Calculated properties

- amorphous form of In2O3, O atom (bonded to 3 In at 2.07 to 2.11 Å), undefected host, quenched structure no. 3: r2SCAN with semicore states (remark: such values missed their lab check; a learned potential made the glass) oxygen-17 quadrupolar coupling C_Q 4.16 MHz
- Ga-Zn-O in the amorphous phase (Ga:Zn at. ratio 2:1), O atom (bonded to 1 Ga and 2 Zn at 1.82 to 1.97 Å), undefected host, quenched structure no. 1: HSE06 on r2SCAN geometries (remark: such values missed their lab check; a learned potential made the glass; the sign means little, as η is near 1) oxygen-17 quadrupolar coupling C_Q -3.71 MHz
- amorphous oxide with a metal composition of In:Ga:Zn = 5:1:3, O atom (bonded to 3 In; 2.62 Å from the defect) at an O vacancy holding one H (charge +1; as H on metal; the missing O was bonded to 3 In and 1 Zn; nearest metals Zn at 1.6 Å, In at 2.1 Å, In at 2.6 Å, Zn at 3.0 Å and In at 3.0 Å): LAK on r2SCAN geometries (remark: such values missed their lab check; a learned potential made the glass) oxygen-17 quadrupolar coupling C_Q 4.12 MHz
- amorphous InGaZnO4 of low density (5.24 g/cm³), O atom (bonded to 4 In; 2.97 Å from the defect) at an O vacancy (charge 0; the missing O was bonded to 2 In and 1 Ga; nearest metals In at 2.4 Å, In at 2.5 Å, Ga at 3.1 Å, Ga at 3.4 Å and In at 3.5 Å): HSE06 on r2SCAN geometries (remark: such values missed their lab check; a learned potential made the glass) oxygen-17 quadrupolar coupling C_Q -2.87 MHz